With DD-PBE0 on HSE06 geometries, we obtain for Zr-site Ga complexed with O-site N in baddeleyite (zirconia) (charge +1, spin 1/2, on the O site with 3 Zr at a mean 2.09 Å, about C1 symmetry, nucleus: O with 3 Zr at 2.03 to 2.19 Å, 2.84 Å from the atom with the most spin) (remark: this charge is never the stable one) a ¹⁷O Fermi contact term of -6.25 MHz, a ¹⁷O anisotropic hfi parameter (A∥ − a)/2 of -3.33 MHz, a ¹⁷O quadrupole coupling constant of 0.78 MHz and a net unpaired spin inside the atomic Voronoi polyhedron of 0.019 electrons.

Calculations on ZnO with 8.33% of anion sites occupied by Se, in the layered hexagonal form held flat (no external stress, supercell composition Zn₄₈O₄₄Se₄) with r²SCAN+rVV10 (remark: not checked against measurements) yield an a-axis lattice parameter of 3.453 angstrom and a lattice constant c of 4.670 angstrom.

Calculations on a surface O atom (bonded to 2 Ti, and to Si of the adsorbate; 0.9 Å below the adsorbate-free surface's top heavy atom) beside intact adsorbed Si(nPr)(OMe)3 on hydroxylated anatase TiO2(001), with 4.7 terminal OH per nm² (coverage 0.78 per nm²) with r²SCAN ΔSCF on r²SCAN+rVV10 geometries (remark: its lab check passed, but had no case like this; the real surface's full reconstruction is left out) yield an EB(O 1s) (adsorbate-free surface E_vac = 0, calibrated to one experimental line) of 536.42 eV, an O 1s BE shift from the substrate signal of 0.77 eV, an O 1s CLS in the initial-state approximation, relative to the substrate peak of 0.00 eV and a final-state contribution to the O 1s core-level shift relative to the substrate peak of 0.77 eV.

Calculations on Mg-site C in ordered Mg₀.₅Zn₀.₅Se (space group P4̄m2) (ordered alloy, at the chemical-potential limit that minimizes the defect formation energy, μ_C = 0 eV and μ_Mg = -2.88 eV referenced to the elements) with r²SCAN+rVV10 with HSE06 band edges (remark: not checked against measurements) yield a defect formation energy at the valence band maximum (q = +2) of 2.49 eV, a defect formation energy at the valence band maximum (q = +1) of 3.53 eV, a defect formation energy at the valence band maximum (q = 0) of 4.92 eV, a defect formation energy at the valence band maximum (q = -1) of 6.74 eV, a defect formation energy at the valence band maximum (q = -2) of 9.28 eV and a formation energy (EF = Eg/2) of 4.92 eV.